Calculations on the point defect Sn$_\text{Se}^{0}$ in PbSnSSe (#160) (28-atom cell, from the pure elements) with MACE-MPA-0 (machine-learned potential) yield a formation energy E$_f$ of 1.90 eV.
Calculations on the point defect H$_\text{i}^{0}$ in W$_2$B (#140) (24-atom cell, W-rich) with vdW-DF-cx (remark: doubtful: it includes the strain energy of another functional's geometry) yield a formation energy E$_f$ of 0.71 eV.
Calculations on a neutral Ge interstitial in SnGeSe2 (Pmc21) (32-atom cell, from the pure elements) with rev-vdW-DF2 yield a formation energy E$_f$ of 1.86 eV.
Calculations on a neutral Sr-on-Ba antisite in BaSrZrNbO6 (F-43m) (40-atom cell, from the pure elements) with LAK (remark: doubtful: it includes the strain energy of another functional's geometry) yield a formation energy E$_f$ of -0.02 eV.
With LDA, we obtain for the point defect P$_\text{In}^{0}$ in InGaPSb (#156) (under -2.4% of biaxial strain in the (0001) plane (on the ordered crystal's own axes), 36-atom cell, from the pure elements) (remark: doubtful: it includes the strain energy of another functional's geometry) a formation energy E$_f$ of 2.19 eV.
With GGA-PBEsol, we obtain for a neutral Cr vacancy in CrFeO3 (R32) (40-atom cell, from the pure elements) a formation energy E$_f$ of 3.38 eV.
Calculations on the point defect V$_\text{Ga}^{0}$ in zincblende GaP (32-atom cell, P-rich) with r²SCAN+D3(BJ) (remark: doubtful: it includes the strain energy of another functional's geometry) yield a formation energy E$_f$ of 3.89 eV.
Calculations on the point defect Pb$_\text{Fe}^{0}$ (site 2 of 2) in PbFe$_2$ZrO$_6$ (#146) (30-atom cell, from the pure elements) with GGA-PBE (remark: not the ground state; doubtful) yield a formation energy E$_f$ of 0.57 eV.
With r²SCAN, we obtain for the point defect V$_\text{N}^{0}$ (next to 3 Ge) in Ge$_3$Si$_3$N$_8$ (#174) (28-atom cell, from the pure elements) (remark: doubtful: it includes the strain energy of another functional's geometry) a formation energy E$_f$ of 3.33 eV.
Calculations on the point defect V$_\text{C}^{0}$ (site 2 of 3) in Ti$_3$W$_3$C$_5$ (#8) (33-atom cell, from the pure elements) with SevenNet-0 (machine-learned potential) yield a formation energy E$_f$ of 0.68 eV.
With r²SCAN, we obtain for the point defect Pt$_\text{Sb}^{0}$ in pyrite-type PtSb$_2$ (#205) (24-atom cell, Sb-rich) a formation energy E$_f$ of 3.30 eV.
Calculations on the point defect V$_\text{Ge}^{0}$ in SnSi$_3$Ge$_4$ (#215) (32-atom cell, from the pure elements) with TPSS (remark: doubtful: it includes the strain energy of another functional's geometry) yield a formation energy E$_f$ of 1.76 eV.